Computed values

the reaction Ir(Me-amd)(CO)2* → Ir(CO)2* + Me-amd* on Si-terminated IrSi(011) (axes b < a < c), Me-amd: N,N'-dimethylacetamidinate; r2SCAN+rVV10//rev-vdW-DF2 (remark: the same calculation in rev-vdW-DF2 missed its lab check); activation energy from the adsorbed reactant 0.24 eV; transition-state energy referenced to the vapor-phase reactant -3.90 eV